Calculated properties

r2SCAN predicts that the (101) surface of NaNi4As3 [P4/mmm] (no spin) has a surface energy of 0.71 J/m².
r2SCAN gives the (10-12) surface of Ba5Cr5O14 [P-3m1] a surface energy of 0.87 J/m².
r2SCAN predicts that the (111) facet of Ta3MoCo2 [Fmm2] (NM calculation) has a surface energy of 3.03 J/m².
r2SCAN gives the (011) facet of Sc3WO7 [C2221] a surface energy of 0.78 J/m².
r2SCAN predicts that the (210) surface of Ti2MoIn [Fm-3m] has a surface energy of 2.10 J/m².
LDA predicts that the (221) facet of Ba3Ge5 [Cmcm] has a surface energy of 0.67 J/m².
r2SCAN+rVV10 gives the (01-18) facet of BiAsTeSe2 [R3m] a surface energy of 0.36 J/m².
r2SCAN gives the (001) facet of Ti4Nb3Al9 [P4/mmm] a surface energy of 2.11 J/m².
r2SCAN gives the (0001) surface of ZrTc2 [P63/mmc] a surface energy of 2.64 J/m².
r2SCAN gives the (11-21) surface of ScCo3Si2 [P6/mmm] (no spin) a surface energy of 2.28 J/m².
r2SCAN predicts that the (100) facet of Tb16WP15 [Im-3m] has a surface energy of 0.81 J/m².
r2SCAN predicts that the (130) facet of Sc3Si [P42/n] has a surface energy of 1.36 J/m².
r2SCAN+rVV10 gives the (010) facet of Ca2ScO3 [Immm] a surface energy of 0.82 J/m².
r2SCAN predicts that the (130) facet of Pd5Te6 [C2/m] (remark: perhaps lowered by a distortion) has a surface energy of 0.33 J/m².
PBEsol predicts that the (101) facet of CeMgSn [Pnma] has a surface energy of 1.00 J/m².
r2SCAN+rVV10 gives the (021) facet of Ag8In7IrTe8Se8 [C2] a surface energy of 0.44 J/m².